{"formula": "Si(110):H (1 H per top Si)", "case": "etch step (*Si)SiF3 + HF(g) + HF(g) → *SiH + HF(g) + SiF4(g) (HF breaking the last Si-Si back bond, with a second HF as the proton's relay; once the site has reacted with 2 HF), 1.25 nm² supercell", "xc": "HSE06-D3(BJ)//r²SCAN+rVV10", "remark": "its k-points omit Γ, so the gap may be too wide", "calculated pre-reaction bandgap of the thin slab with surface states [eV]": 2.50, "E_HOMO − E_vac of the slab before reaction [eV]": -5.80, "energy of the lowest unoccupied state of the initial slab, referenced to vacuum [eV]": -3.30}
{"formula": "α-cristobalite SiO2(101) slab terminated by 4.9 single Si–OH groups per nm² of surface", "case": "etch step (*O)3Si(CF3) + H2O(g) → (*O)2Si(CF3)(OH) + *OH (H2O breaking the Si-O back bond), 1.63 nm² supercell", "xc": "HSE06-D3(BJ)//r²SCAN+rVV10", "calculated pre-reaction bandgap of the thin slab with surface states [eV]": 7.87, "E_HOMO − E_vac of the slab before reaction [eV]": -9.34, "energy of the lowest unoccupied state of the initial slab, referenced to vacuum [eV]": -1.47, "calculated thin-slab energy gap at the reaction saddle point, taking surface states into account [eV]": 7.30, "calculated electronic band gap of the product-adsorbed thin slab, with surface states included [eV]": 7.59}
{"formula": "Si3N4 (amorphous, surface F: 4.3 nm⁻², surface NH: 4.3 nm⁻²)", "case": "etch step (*N)SiF3 + F2(g) → *NF + SiF4(g) (F2 breaking the last Si-N back bond; once the site has reacted with 2 HF), Si site, reactant r(Si-F) = 1.57, 1.58, 1.58 Å and r(Si-N) = 1.67 Å, rupture of the 1.67 Å bond, A_cell = 1.16 nm²", "xc": "HSE06-D3(BJ)//r²SCAN+rVV10", "remark": "its edge-sharing tetrahedra may be unusually reactive; one patch of a glass that a learned potential made; one site of one small amorphous model; the surface is metastable, as it has a lower form", "calculated thin-slab band gap including surface states after the reaction step and removal of any gaseous product [eV]": 5.10, "position of the slab's highest occupied electronic level after the step and loss of any gaseous product (vacuum level set to zero) [eV]": -6.93, "lowest unoccupied energy level of the slab relative to vacuum after the reaction step and removal of any gaseous product [eV]": -1.83}
{"formula": "Si0.5Ge0.5(100)-(2×1), with one Cl on each dimer atom", "case": "etch step (*Ge)2(*GeCl)SiCl → the surface without it + SiCl2(g) (SiCl2 leaving, with its neighbour's Cl), at the Si that starts bonded to Cl at 2.04, Ge at 2.38, Ge at 2.39 and Ge at 2.46 Å, whose 2.39 Å bond breaks, whose 2.38 Å bond breaks, whose 2.46 Å bond breaks, 1.22 nm² cell", "xc": "HSE06-D3(BJ)//r²SCAN+rVV10", "remark": "its k-points omit Γ, so the gap may be too wide; one random arrangement of the alloy", "calculated pre-reaction bandgap of the thin slab with surface states [eV]": 1.89, "E_HOMO − E_vac of the slab before reaction [eV]": -6.59, "energy of the lowest unoccupied state of the initial slab, referenced to vacuum [eV]": -4.70}
{"formula": "bare Ge(100), with buckled dimers (p(2×2))", "case": "etch step SF4(g) → F (on 1 Ge) + SF3 (on 1 Ge) (SF4 breaking its S-F bond), 1.28 nm² cell", "xc": "HSE06-D3(BJ)//r²SCAN+rVV10", "remark": "its k-points omit Γ, so the gap may be too wide", "calculated pre-reaction bandgap of the thin slab with surface states [eV]": 0.75, "E_HOMO − E_vac of the slab before reaction [eV]": -5.09, "energy of the lowest unoccupied state of the initial slab, referenced to vacuum [eV]": -4.34, "calculated electronic band gap of the product-adsorbed thin slab, with surface states included [eV]": 0.99}